Compound; Symmetry; Case; Functional; Remark; Result
bare TiN(100); -; Co atom (bonded to 4 C, and to N and Ti of the surface) of intact adsorbed CoCp(CO)2, coverage 0.86 per nm²; PBEsol ΔSCF on r²SCAN+rVV10 geometries; "its lab check passed, but had no case like this; partly dissociated, with a bond stretched by over 18%; its calibration, in a metal, may not carry over; less sure for a transition metal in a compound"; Co 2p3/2 XPS peak position on a Fermi-referenced binding-energy scale calibrated with one measured line 779.36 eV
SiHCl₃ adsorbate on Ir(111); -; -; rev-vdW-DF2; some starts fell apart, so it may be short-lived; "vibrational zero-point energy change accompanying adsorption 0.01 eV; q_Bader(ads) 0.01 e; work function shift on adsorption at 1 adsorbate per 1.03 nm² -0.71 eV; largest harmonic frequency of the adsorbed species 2232 cm^-1"
InGaZnO₄ (amorphous); -; "In atom (bonded to 6 O; 3.68 Å from the defect) at an O vacancy holding two H (charge +2; as one H on metal and a hydroxyl; the missing O was bonded to 2 Ga and 1 Zn; nearest metals Ga at 2.0 Å, Zn at 2.1 Å, Ga at 2.5 Å, Ga at 3.1 Å and In at 3.4 Å)"; LAK on r²SCAN geometries; "such values missed their lab check, which had only other elements; a learned potential made the glass"; C_Q(¹¹⁵In) 207 MHz
HfCuSiAs; P4/nmm; r2SCAN-optimized geometry; LAK; -; vF (Fermi-surface average) 7.82 ×10⁵ m/s
amorphous SiO₂ bearing 4.1 OH groups per square nanometer; -; "C atom (in C2H7OSi; bonded to 3 H and Si; one of 2 alike) of the adsorbed product of the step O-SiMe2(NMe2)* + H2O → O-SiMe2(OH)* + HNMe2 (earlier: SiMe2(NMe2)2 binds at O-H and loses NMe2 as HNMe2), at a coverage of 0.69/nm²"; r²SCAN on r²SCAN+rVV10 geometries; "one small patch, and a learned potential made the glass; the surface is metastable, as it has a lower form; the product may have lower forms"; "initial-state Bader charge of C (no core hole) -0.71 e; net Bader charge of the core-ionized carbon atom, core-hole charge included -1.39 e; ΔN_Bader of the adsorbate (core-hole state minus ground state, overestimates charge transfer) 0.07"
free-standing (011) slab of polar orthorhombic (Pca21) HfO₂ with 8 cation layers; -; polarization along c, NH₃ adsorbed on both sides, 1 per side per 37 Å² surface cell; PBEsol on r²SCAN+rVV10 geometries; "not checked against measurements; includes the effect of the field from its faces' net charge; it may have no barrier to the lower form; only metastable"; "surface excess energy per unit area relative to the parent crystal and gaseous NH₃ at 0 K, averaged over both sides 1.198 J m-2; formation energy relative to monoclinic P21/c bulk and gas-phase NH₃ at 0 K 407.1 meV per cation"
Cl substituting for Ni at the Σ5 (210)[001] symmetric tilt grain boundary in CsCl-type NiAl; -; one solute atom per 0.73 nm²; r2SCAN; "not checked against measurements; a lower, rearranged form isn't counted; the host has moments that may be an artifact"; "Rice-Wang change in work of separation per solute atom, solute left in its as-cleaved position (negative if embrittling) -3.93 eV; areal change in separation energy caused by the solute, with no solute rearrangement to other sites on the fracture surface -0.86 J m-2; surface binding energy of the solute with respect to a substitutional site in bulk NiAl, solute left in place on cleavage, negative for binding -5.36 eV"
non-crystalline In–Ga–Zn oxide with [In]:[Ga]:[Zn] = 1:2:1; -; "Zn atom (bonded to 4 O; 3.43 Å from the defect) at an O vacancy (charge 0; the missing O was bonded to 1 In and 2 Ga; nearest metals Ga at 1.4 Å, In at 1.7 Å, Ga at 2.9 Å, Zn at 3.3 Å and Ga at 3.4 Å)"; HSE06 on r²SCAN geometries; "such values missed their lab check; a learned potential made the glass; the sign means little, as η is near 1"; C_Q(⁶⁷Zn) -22.1 MHz